First-principles data

At the PBEsol level, monoclinic Y2HfGeO7 (space group Cm) shows a shear modulus (VRH average) of 39.16 GPa, an E_VRH of 105.3 GPa, a VRH Poisson's ratio of 0.344, an aggregate compressional wave velocity VP of 5.496 km/s and a vt (polycrystal) of 2.679 km/s.